ordered InAs0.8Sb0.2 [No. 160], at a pressure of 2 GPa by GAM => volume 31 Å³/atom
Pb4SSe2Te [No. 99] by DFT-r2SCAN (remark: without LO-TO splitting) => highest zone-center phonon frequency 202 cm-1
Ba3IrO6 [C2/m] by DFT-PBEsol (remark: not the ground state; without LO-TO splitting) => highest zone-center phonon frequency 709 cm-1
full-Heusler AlFe2Nb, ε_biax = -2% in the (110) plane by DFT (LDA) => volume 12 Å³/atom
Mg5Pd [P4/mmm] by DFT-PBEsol => formation energy -0.2 eV/atom
Sr3Al2As4 [C2/c], at 1 GPa by DFT-HSE06 => calculated smallest direct gap 1.764 eV
Sr6SeTe5 [No. 12] by DFT-r2SCAN => lowest optical phonon at the zone centre (negative if imaginary) 66.15 cm⁻¹, mean lattice thermal conductivity at 300 K 5.290 W/(m K), mean lattice thermal conductivity at 300 K with a single isotope of each element 5.397 W/(m K)
Ti2As [No. 129], same cell size and shape as Sc2As by LDA (VWN) => density of states within about 0.2 eV of the Fermi level 1.257 states/eV per atom
AgPCO [No. 11] by HSEsol => calculated band gap 2.4 eV
AlAgTe2 [No. 166] by DFT-PBEsol => resistivity times mean free path, ρλ (mean over directions) 21.30 10⁻¹⁶ Ω m², resistivity times mean free path, ρλ (in the basal plane) 22.25 10⁻¹⁶ Ω m², resistivity times mean free path, ρλ (along c) 19.63 10⁻¹⁶ Ω m², Poisson's ratio (Hill average) 0.330, longitudinal speed of sound in a polycrystal 3.875 km/s, transverse speed of sound in a polycrystal 1.951 km/s
Nd2AuZnSi2 [P-6m2] by DFT-PBEsol (remark: doubtful: the average over energy may be far from the value at the Fermi level itself, and can even change the other way) => density of states within about 0.2 eV of the Fermi level 2.815 states/eV per atom
SnCdSiO5 [No. 15], ε_[001] = -1.6%, uniaxial by DFT-HSE06 => calculated band gap 4.2 eV
Zr6C5 [No. 12] by DFT-PBEsol => formation energy -0.9 eV/atom
Na4AuIBrCl [P2/m], +1.6% uniaxial strain along [001], other dimensions held by DFT (LDA) => energy relative to the unstrained cell 0.875 meV/atom, uniaxial stress, positive in tension 0.686 GPa
1T-TaSe2 by rev-vdW-DF2 => density of states within about 0.2 eV of the Fermi level 0.526 states/eV per atom, mean Fermi velocity 5.156 10⁵ m/s
CuIrLa [No. 187] by GAM (remark: doubtful: it relaxed to a cell whose proportions differ from the given one's by over 8%) => resistivity times mean free path, ρλ (mean over directions) 18.61 10⁻¹⁶ Ω m², resistivity times mean free path, ρλ (in the basal plane) 15.84 10⁻¹⁶ Ω m², resistivity times mean free path, ρλ (along c) 28.64 10⁻¹⁶ Ω m², Poisson's ratio (Hill average) 0.350, longitudinal speed of sound in a polycrystal 3.318 km/s, transverse speed of sound in a polycrystal 1.595 km/s
beta-Mo2ZrO8, ε_[010] = -1.6%, uniaxial by DFT-HSE06 => calculated smallest direct gap 4.439 eV
NaSnP [R3m] by MACE-MPA-0 (machine-learned potential) => shear modulus (Hill average) 15.41 GPa, Young's modulus (Hill average) 40.01 GPa, elastic constant C11 69.16 GPa, elastic constant C12 17.48 GPa, elastic constant C13 15.56 GPa, elastic constant C33 61.99 GPa
SbInO3 [No. 161] by DFT-r2SCAN (remark: doubtful) => static dielectric constant 9
NbTiP2 [No. 160], same cell size and shape as ScNbP2 by DFT-HSE06 => density of states within about 0.2 eV of the Fermi level 0.587 states/eV per atom, mean Fermi velocity 3.907 10⁵ m/s
HgSr2O3 [No. 139] by SevenNet-l3i5+D3(BJ) (machine-learned potential) => bulk modulus 89 GPa
Al3GaAsSb3 [No. 156], ε_[0001] = +1.2%, uniaxial by DFT-HSE06 => calculated band gap 0.3 eV
Al2InBN4 [No. 111], at a pressure of 10 GPa by DFT-PBEsol => volume 10 Å³/atom
GaAgMg2Te4 [No. 121], ε_[001] = +4.5%, uniaxial by DFT-HSE06 => lowest optical phonon at the zone centre (negative if imaginary) 43.35 cm⁻¹